r2SCAN gives Zn<sub>2</sub>PtNi<sub>5</sub> [Cmmm] an EFG V<sub>zz</sub> (Pt) of -13.3 ×10²¹ V/m² and a (V<sub>xx</sub> − V<sub>yy</sub>)/V<sub>zz</sub> at the Pt site of 0.55.

r2SCAN predicts that OsNaAsO<sub>6</sub> [C2] has an EFG V<sub>zz</sub> (Os) of -16.6 ×10²¹ V/m², a (V<sub>xx</sub> − V<sub>yy</sub>)/V<sub>zz</sub> at the Os site of 0.19, an Os quadrupolar coupling magnitude of 345 MHz and a highest ν<sub>NQR</sub>(Os) of 173 MHz.

r2SCAN predicts that CaRhIrGa2 [P4/nmm] has an EFG V<sub>zz</sub> (Ir) of -4.86 ×10²¹ V/m², a (V<sub>xx</sub> − V<sub>yy</sub>)/V<sub>zz</sub> at the Ir site of 0.00, an Ir quadrupolar coupling magnitude of 95.9 MHz and a highest ν<sub>NQR</sub>(Ir) of 47.9 MHz.

r2SCAN predicts that iridium monoboride [P-6m2] has an EFG V<sub>zz</sub> (Ir) of -21.5 ×10²¹ V/m², a (V<sub>xx</sub> − V<sub>yy</sub>)/V<sub>zz</sub> at the Ir site of 0.00, an Ir quadrupolar coupling magnitude of 424 MHz and a highest ν<sub>NQR</sub>(Ir) of 212 MHz.

r2SCAN predicts that Rb2HgB9Se9 [P-1] has an EFG V<sub>zz</sub> (Hg) of 57.5 ×10²¹ V/m², a (V<sub>xx</sub> − V<sub>yy</sub>)/V<sub>zz</sub> at the Hg site of 0.32, a Hg quadrupolar coupling magnitude of 538 MHz and a highest ν<sub>NQR</sub>(Hg) of 274 MHz.

r2SCAN predicts that PtSc<sub>2</sub>Y [Immm] has an EFG V<sub>zz</sub> (Pt) of -18.1 ×10²¹ V/m² and a (V<sub>xx</sub> − V<sub>yy</sub>)/V<sub>zz</sub> at the Pt site of 0.21.

r2SCAN predicts that LaPt2Ga [P63/mmc] has an EFG V<sub>zz</sub> (Pt) of 17.9 ×10²¹ V/m² and a (V<sub>xx</sub> − V<sub>yy</sub>)/V<sub>zz</sub> at the Pt site of 0.00.

r2SCAN gives AuPd<sub>3</sub>Y<sub>2</sub>Si<sub>4</sub> [P-4m2] an EFG V<sub>zz</sub> (Au) of -7.38 ×10²¹ V/m², a (V<sub>xx</sub> − V<sub>yy</sub>)/V<sub>zz</sub> at the Au site of 0.00, an Au quadrupolar coupling magnitude of 97.6 MHz and a highest ν<sub>NQR</sub>(Au) of 48.8 MHz.

r2SCAN gives MoPdPt [Pnma] an EFG V<sub>zz</sub> (Pt) of -4.24 ×10²¹ V/m² and a (V<sub>xx</sub> − V<sub>yy</sub>)/V<sub>zz</sub> at the Pt site of 0.41.

r2SCAN predicts that In<sub>2</sub>Ir<sub>3</sub>Ta [P4/mmm] has an EFG V<sub>zz</sub> (Ta) of 3.17 ×10²¹ V/m², a Ta quadrupolar coupling magnitude of 243 MHz and a highest ν<sub>NQR</sub>(Ta) of 52.0 MHz.

r2SCAN+rVV10 gives HgSb2 [Cmcm] an EFG V<sub>zz</sub> (Hg) of -21.9 ×10²¹ V/m², a (V<sub>xx</sub> − V<sub>yy</sub>)/V<sub>zz</sub> at the Hg site of 0.16, a Hg quadrupolar coupling magnitude of 205 MHz and a highest ν<sub>NQR</sub>(Hg) of 103 MHz.

r2SCAN predicts that Pt6In2H [Fm-3m] has an EFG V<sub>zz</sub> (Pt) of -5.31 ×10²¹ V/m² and a (V<sub>xx</sub> − V<sub>yy</sub>)/V<sub>zz</sub> at the Pt site of 0.00.

r2SCAN predicts that Sn<sub>4</sub>PtNiCa<sub>2</sub> [Amm2] has an EFG V<sub>zz</sub> (Pt) of -8.42 ×10²¹ V/m² and a (V<sub>xx</sub> − V<sub>yy</sub>)/V<sub>zz</sub> at the Pt site of 0.56.

r2SCAN predicts that OsSbSe [P2<sub>1</sub>/c] has an EFG V<sub>zz</sub> (Os) of -13.0 ×10²¹ V/m², a (V<sub>xx</sub> − V<sub>yy</sub>)/V<sub>zz</sub> at the Os site of 0.13, an Os quadrupolar coupling magnitude of 270 MHz and a highest ν<sub>NQR</sub>(Os) of 135 MHz.

r2SCAN predicts that YMnIr [Imma] has an EFG V<sub>zz</sub> (Ir) of -23.2 ×10²¹ V/m², a (V<sub>xx</sub> − V<sub>yy</sub>)/V<sub>zz</sub> at the Ir site of 0.19, an Ir quadrupolar coupling magnitude of 458 MHz and a highest ν<sub>NQR</sub>(Ir) of 230 MHz.

r2SCAN predicts that Au<sub>2</sub>YGe [Cmcm] has an EFG V<sub>zz</sub> (Au) of 10.5 ×10²¹ V/m², a (V<sub>xx</sub> − V<sub>yy</sub>)/V<sub>zz</sub> at the Au site of 0.92, an Au quadrupolar coupling magnitude of 139 MHz and a highest ν<sub>NQR</sub>(Au) of 78.8 MHz.

r2SCAN gives PtCoLa<sub>2</sub>C [P4/mmm] an EFG V<sub>zz</sub> (Pt) of 2.36 ×10²¹ V/m² and a (V<sub>xx</sub> − V<sub>yy</sub>)/V<sub>zz</sub> at the Pt site of 0.31.

r2SCAN predicts that ZnAu<sub>2</sub>Hf [P4/mmm] has an EFG V<sub>zz</sub> (Hf) of 5.33 ×10²¹ V/m², a Hf quadrupolar coupling magnitude of 434 MHz, a highest ν<sub>NQR</sub>(Hf) of 93.0 MHz, an EFG V<sub>zz</sub> (Au) of -8.45 ×10²¹ V/m² and a (V<sub>xx</sub> − V<sub>yy</sub>)/V<sub>zz</sub> at the Au site of 0.00.

r2SCAN gives Zn<sub>3</sub>Au<sub>2</sub>CuHfSc<sub>2</sub> [Amm2] an EFG V<sub>zz</sub> (Hf) of 10.8 ×10²¹ V/m² and a (V<sub>xx</sub> − V<sub>yy</sub>)/V<sub>zz</sub> at the Hf site of 0.11.

r2SCAN+rVV10 gives HgSrGeS<sub>4</sub> [Ama2] an EFG V<sub>zz</sub> (Hg) of -27.7 ×10²¹ V/m² and a (V<sub>xx</sub> − V<sub>yy</sub>)/V<sub>zz</sub> at the Hg site of 0.35.

r2SCAN gives Hf2FeIr [P4/mmm] an EFG V<sub>zz</sub> (Ir) of -12.4 ×10²¹ V/m², a (V<sub>xx</sub> − V<sub>yy</sub>)/V<sub>zz</sub> at the Ir site of 0.00, an Ir quadrupolar coupling magnitude of 244 MHz and a highest ν<sub>NQR</sub>(Ir) of 122 MHz.

r2SCAN predicts that In<sub>2</sub>AgBa<sub>8</sub> [C2/m] has an EFG V<sub>zz</sub> (Ag) of -3.70 ×10²¹ V/m², a (V<sub>xx</sub> − V<sub>yy</sub>)/V<sub>zz</sub> at the Ag site of 0.64, an EFG V<sub>zz</sub> (In) of -6.95 ×10²¹ V/m², a (V<sub>xx</sub> − V<sub>yy</sub>)/V<sub>zz</sub> at the In site of 0.80, an In quadrupolar coupling magnitude of 130 MHz and a highest ν<sub>NQR</sub>(In) of 20.5 MHz.

r2SCAN predicts that ZnAuPtBa<sub>2</sub> [P2<sub>1</sub>/m] has an EFG V<sub>zz</sub> (Pt) of 26.6 ×10²¹ V/m², a (V<sub>xx</sub> − V<sub>yy</sub>)/V<sub>zz</sub> at the Pt site of 0.37, an EFG V<sub>zz</sub> (Au) of 17.9 ×10²¹ V/m², a (V<sub>xx</sub> − V<sub>yy</sub>)/V<sub>zz</sub> at the Au site of 0.07, an Au quadrupolar coupling magnitude of 237 MHz and a highest ν<sub>NQR</sub>(Au) of 119 MHz.

r2SCAN predicts that IrKAsO<sub>6</sub> [P312] has an EFG V<sub>zz</sub> (Ir) of 6.81 ×10²¹ V/m² and a (V<sub>xx</sub> − V<sub>yy</sub>)/V<sub>zz</sub> at the Ir site of 0.12.

r2SCAN+rVV10 predicts that Au<sub>2</sub>NaSb<sub>2</sub> [C2/m] has an EFG V<sub>zz</sub> (Au) of 25.0 ×10²¹ V/m² and a (V<sub>xx</sub> − V<sub>yy</sub>)/V<sub>zz</sub> at the Au site of 0.76.

r2SCAN+rVV10 predicts that Tl2OsI2Br4 [C2/m] has an EFG V<sub>zz</sub> (Os) of 32.3 ×10²¹ V/m², a (V<sub>xx</sub> − V<sub>yy</sub>)/V<sub>zz</sub> at the Os site of 0.10, an Os quadrupolar coupling magnitude of 673 MHz and a highest ν<sub>NQR</sub>(Os) of 337 MHz.

r2SCAN predicts that La3RhAu [Cmcm] has an EFG V<sub>zz</sub> (Au) of -21.3 ×10²¹ V/m², a (V<sub>xx</sub> − V<sub>yy</sub>)/V<sub>zz</sub> at the Au site of 0.39, an Au quadrupolar coupling magnitude of 282 MHz and a highest ν<sub>NQR</sub>(Au) of 145 MHz.

r2SCAN gives In<sub>3</sub>La<sub>5</sub>Br [P6<sub>3</sub>/mcm] an EFG V<sub>zz</sub> (In) of 6.10 ×10²¹ V/m², a (V<sub>xx</sub> − V<sub>yy</sub>)/V<sub>zz</sub> at the In site of 0.64, an In quadrupolar coupling magnitude of 114 MHz, a highest ν<sub>NQR</sub>(In) of 18.3 MHz, an EFG V<sub>zz</sub> (Br) of -3.52 ×10²¹ V/m² and a (V<sub>xx</sub> − V<sub>yy</sub>)/V<sub>zz</sub> at the Br site of 0.00.

r2SCAN gives Zn<sub>2</sub>Au<sub>2</sub>AgY [P-3m1] an EFG V<sub>zz</sub> (Au) of 18.7 ×10²¹ V/m² and a (V<sub>xx</sub> − V<sub>yy</sub>)/V<sub>zz</sub> at the Au site of 0.00.

r2SCAN+U+rVV10 predicts that IrCrBr<sub>6</sub> [C2] has an EFG V<sub>zz</sub> (Ir) of 0.96 ×10²¹ V/m², a (V<sub>xx</sub> − V<sub>yy</sub>)/V<sub>zz</sub> at the Ir site of 0.44, an Ir quadrupolar coupling magnitude of 18.9 MHz and a highest ν<sub>NQR</sub>(Ir) of 9.75 MHz.

r2SCAN+rVV10 gives AuAg<sub>8</sub>Te<sub>6</sub> [R-3] an EFG V<sub>zz</sub> (Au) of 3.17 ×10²¹ V/m², a (V<sub>xx</sub> − V<sub>yy</sub>)/V<sub>zz</sub> at the Au site of 0.00, an Au quadrupolar coupling magnitude of 41.9 MHz and a highest ν<sub>NQR</sub>(Au) of 21.0 MHz.

r2SCAN gives Al<sub>5</sub>PtPdSr [Imm2] an EFG V<sub>zz</sub> (Pt) of -1.66 ×10²¹ V/m² and a (V<sub>xx</sub> − V<sub>yy</sub>)/V<sub>zz</sub> at the Pt site of 0.57.